First-principles data

compound  symmetry  case  functional  result
Mg₃ZrPt₂  Pmc2₁  neutral Mg-site vacancy (next to 8 Mg, 5 Pt and 2 Zr), 24 atoms/cell  r2SCAN+D3(BJ)-ATM  density of states within about 0.4 eV of the Fermi energy 0.499 states/eV per atom
TiAu₂  I4/mmm  -  rMS-RPBEl  density of states within about 0.4 eV of the Fermi energy 0.530 states/eV per atom; degree of spin polarisation around EF 42.78 %; maximum atom-resolved spin moment 0.380 Bohr magnetons